DFT results

- orthorhombic BaCoAs₂ in Fmm2: r2SCAN meta-GGA net magnetic moment 0.00 μB per atom
- trigonal Cs₃Fe₂Cl₉ in P3̄m1: r²SCAN+U+rVV10 shifted to the HSE06 gap onset of direct absorption at 1 per μm 3.07 eV, calculated onset above band gap 0.00 eV, onset of direct absorption at 10 per μm 3.29 eV, direct absorption at 589 nm 0.00 per μm, efficiency of an ideal solar cell 0.5 μm thick by direct absorption 3.7 %
- orthorhombic NaBeCrSe₃ in Cmcm: r²SCAN shifted to the HSE06 gap calculated onset above band gap 0.10 eV, onset of direct absorption at 10 per μm 1.83 eV, direct absorption at 589 nm 14 per μm, efficiency of an ideal solar cell 0.5 μm thick by direct absorption 26.1 %
- orthorhombic Ba(OH)₂·H₂O in Pmc2₁: r²SCAN+rVV10 electron mass (along c) 0.46 m_e, electron mass (along b) 0.53 m_e, electron mass (along a) 0.59 m_e